Computed values

With PBEsol, we obtain for a (100) film of MgZn3O4 (about 11 Å thick) an electron affinity of 3.8 eV.
Calculations on a (001)-oriented surface of NiPt2 (I4/mmm, No. 139) (11.0 Å thin film) with PBEsol yield an average nearest-neighbor distance ⟨dNN⟩ of 2.572 angstrom, a slab thickness between the outermost nuclei of 8.923 angstrom and a minimum interatomic distance of 2.558 angstrom.
Calculations on GaCo5Mn6 (Cmmm, No. 65) with r²SCAN yield a calculated E_gap of 0.0 eV.
With HSE06, we obtain for a neutral vacancy on the iron sublattice (VFe) in Fe2HfSr3O9 (P-3m1, No. 164) (supercell size: 45 atoms) a calculated widest gap in the density of states around EF of 0.344 eV, a calculated HOMO-LUMO gap of 0.000 eV, a net spin magnetization integrated over the cell of 16 μB and a largest atomic spin magnetic moment of 3.174 μB.
With rVV10, we obtain for ordered MoS0.5SeTe0.5 (P-6m2, No. 187) a C33 of 54.77 GPa, a C44 of 13.92 GPa and a Poisson's ratio from the Hill-averaged bulk and shear moduli of 0.240.
With r²SCAN, we obtain for Au2NiSc3 (P4/mmm, No. 123) an electronic DOS in a window of about ±0.4 eV centered on the Fermi energy of 0.703 states/eV per atom.
With PBEsol, we obtain for SnAuBa (Cmcm, No. 63) (remark: doubtful: the k-mesh, or the interpolation on it, may be too coarse) a b lattice parameter of 8.089 angstrom.
Calculations on a (110)-oriented surface of Pt8Ir (I4/mmm, No. 139) (5.9 Å thin film) with r²SCAN yield a specific surface energy of 2.0 J m-2.